First-principles data

[r2SCAN] Hf2Zr2O (P4/mmm): volume per atom = 18.5 Å^3/atom
[HSE06] Na3SbS3 (P213): calculated band gap = 3.19 eV
[r2SCAN] AgLaO₂ (R3̄m): max. principal κ_L (300 K, BTE, r2SCAN) = 9.24 W/mK
[HSE06] BiLa₃O₇ (Cmcm), temperature: 300: component of the lattice thermal conductivity tensor along c at 300 K (DFT-HSE06, BTE) = 3.16 W/mK
[r2SCAN] Au (Fm-3m): transport spin polarisation P_t (negative for minority spin) = 0.00 %, lowest intraband plasma frequency over all polarization directions = 9.15 eV, intraband plasma frequency maximised over crystal directions = 9.15 eV, ρ × λ = 8.5 10⁻¹⁶ Ω m², product of bulk resistivity and mean free path along the most favourable axis = 8.5 10⁻¹⁶ Ω m², ρλ figure of merit along the least favorable axis = 8.5 10⁻¹⁶ Ω m²
[r²SCAN+rVV10] IrLa₄Se₃ (R3̄m): bulk modulus = 70 GPa
[a learned potential] ZnMgS₂ (Pna2₁), pair: Mg Zn: energy cost of the most favorable two-atom site exchange from a machine learning interatomic potential, in cells relaxed by that potential and not by DFT = 0.00 eV, energy above the parent crystal of the most favorable other chemical ordering, from a machine-learning interatomic potential in cells optimized by it and not by DFT (smallest cells, or any if clearly below the parent) = -4 meV per atom
[r2SCAN] (001)-oriented TaAuSr₂O₆ surface (P2₁/m) (remark: may be polar): surface energy σ = 0.96 J m-2
[HSE06] 9R-barium germanate (R3̄m): magnetic moment = 0.00 μ_B/atom
[phonons alone in r²SCAN, at 300 K] AlTa₂C MAX phase: electron mean free path λ at 300 K (r2SCAN) = 10.8 nm
[HSE06] Ga₆Cs₂Ge₃Te₁₄ (P3̄m1): calculated band gap = 0.99 eV
[r²SCAN+U] kutnahorite (CaMnC₂O₆): shear elastic modulus = 39 GPa, E = 103 GPa